Computed values

With r²SCAN, we obtain for cubic Al2Y (#227) (remark: not checked against measurements) an AFS (sum of spin-up and spin-down) of 17.5 Å⁻², a vF (Fermi-surface average) of 4.96 ×10⁵ m/s and a density of states at the Fermi level of 0.579 states/(eV atom).

Calculations on full-Heusler LiRhGa2 with r²SCAN (remark: not checked against measurements) yield an AFS (sum of spin-up and spin-down) of 37.3 Å⁻², a vF (Fermi-surface average) of 9.60 ×10⁵ m/s and a density of states at the Fermi level of 0.341 states/(eV atom).

With HSE06, we obtain for tetragonal CaZn2Al2 (#139) (remark: not checked against measurements) an AFS (sum of spin-up and spin-down) of 26.2 Å⁻², a vF (Fermi-surface average) of 10.8 ×10⁵ m/s and a density of states at the Fermi level of 0.304 states/(eV atom).

With r²SCAN, we obtain for hexagonal SrPd5 (#191) (remark: not checked against measurements) an AFS (sum of spin-up and spin-down) of 29.7 Å⁻², a vF (Fermi-surface average) of 4.57 ×10⁵ m/s and a density of states at the Fermi level of 0.872 states/(eV atom).

Calculations on B2 CuBe with PBEsol (remark: not checked against measurements) yield an AFS (sum of spin-up and spin-down) of 48.4 Å⁻², a vF (Fermi-surface average) of 11.7 ×10⁵ m/s and a density of states at the Fermi level of 0.244 states/(eV atom).

Calculations on orthorhombic ZrIr (#63) with RPBE (remark: not checked against measurements) yield an AFS (sum of spin-up and spin-down) of 17.6 Å⁻², a vF (Fermi-surface average) of 5.90 ×10⁵ m/s and a density of states at the Fermi level of 0.371 states/(eV atom).

With LAK, we obtain for tetragonal zirconium trialuminide (ZrAl3 prototype, tI16) (remark: not checked against measurements) an AFS (sum of spin-up and spin-down) of 15.9 Å⁻², a vF (Fermi-surface average) of 8.00 ×10⁵ m/s and a density of states at the Fermi level of 0.232 states/(eV atom).

Calculations on AuCu3-type LuGa3 with HSE06 (remark: not checked against measurements) yield an AFS (sum of spin-up and spin-down) of 33.5 Å⁻², a vF (Fermi-surface average) of 11.3 ×10⁵ m/s and a density of states at the Fermi level of 0.384 states/(eV atom).

With RPBE, we obtain for tetragonal calcium nickel nitride (#131) (remark: not checked against measurements) an AFS (sum of spin-up and spin-down) of 21.2 Å⁻², a vF (Fermi-surface average) of 4.29 ×10⁵ m/s and a density of states at the Fermi level of 0.478 states/(eV atom).

Calculations on cubic niobium (#229) with TASK (remark: not checked against measurements) yield an AFS (sum of spin-up and spin-down) of 77.2 Å⁻², a vF (Fermi-surface average) of 7.37 ×10⁵ m/s and a density of states at the Fermi level of 1.32 states/(eV atom).

With HSE06, we obtain for Heusler Cu2ZrAl (Fm-3m) (remark: not checked against measurements) an AFS (sum of spin-up and spin-down) of 24.6 Å⁻², a vF (Fermi-surface average) of 8.69 ×10⁵ m/s and a density of states at the Fermi level of 0.261 states/(eV atom).

With TASK, we obtain for cubic TiCr2 (#227) (remark: not checked against measurements) an AFS (sum of spin-up and spin-down) of 22.2 Å⁻², a vF (Fermi-surface average) of 5.05 ×10⁵ m/s and a density of states at the Fermi level of 0.399 states/(eV atom).

Calculations on tetragonal Au2Be (#139) with r²SCAN (remark: not checked against measurements) yield an AFS (sum of spin-up and spin-down) of 35.3 Å⁻², a vF (Fermi-surface average) of 13.3 ×10⁵ m/s and a density of states at the Fermi level of 0.243 states/(eV atom).

Calculations on orthorhombic nickel monosilicide (#59) (cell chosen so that a < b) with PBEsol (remark: not checked against measurements) yield an AFS (sum of spin-up and spin-down) of 23.5 Å⁻², a vF (Fermi-surface average) of 6.89 ×10⁵ m/s and a density of states at the Fermi level of 0.270 states/(eV atom).

With TASK, we obtain for Zr2Si (I4/mcm) (remark: not checked against measurements) an AFS (sum of spin-up and spin-down) of 15.8 Å⁻², a vF (Fermi-surface average) of 5.43 ×10⁵ m/s and a density of states at the Fermi level of 0.404 states/(eV atom).

With HSE06, we obtain for Ti2PbC (P63/mmc) (remark: not checked against measurements) an AFS (sum of spin-up and spin-down) of 24.2 Å⁻², a vF (Fermi-surface average) of 6.36 ×10⁵ m/s and a density of states at the Fermi level of 0.421 states/(eV atom).